Simulation summary

DFT (PBE) predicts that orthorhombic chromium vanadate ([001] axis strained uniaxially by -0.5%) has a max. atomic spin moment m_s of 2.300 Bohr magnetons, a strain energy of 0.161 meV/atom and a tension-positive uniaxial stress of -0.709 GPa. When unstrained CrVO4 (Cmcm) is measured, the ordered moment is 2.1 μB (for Cr, 4.2 K).
DFT (r2SCAN) predicts that Ti3VO8 [C2/m] (+3% uniaxial strain along [010], other dimensions held) has a max. atomic spin moment m_s of 0.964 Bohr magnetons.
DFT (r2SCAN) gives CdMnTe2 [R3m] (remark: not the ground state) a max. atomic spin moment m_s of 4.436 Bohr magnetons.
DFT (PBEsol) gives TiBiAl2O6 [R3] (+1.5% shear, axes [11-20] and [1-100]) a max. atomic spin moment m_s of 0.810 Bohr magnetons, a strain energy of -0.440 meV/atom and a shear stress σ_s of 0.875 GPa.
PBEsol+U gives MnZnSb2O7 [C2] ([010] axis strained uniaxially by +1.6%) a max. atomic spin moment m_s of 4.149 Bohr magnetons.
PBE+U gives Ba5Ni2V3O14 [P-3m1] a max. atomic spin moment m_s of 1.750 Bohr magnetons.
PBE+U gives K6FeSi2O8 [P-1] a max. atomic spin moment m_s of 3.710 Bohr magnetons.
DFT (LDA) predicts that Ba2FeSnO6 [P4/mmm] has a max. atomic spin moment m_s of 2.967 Bohr magnetons.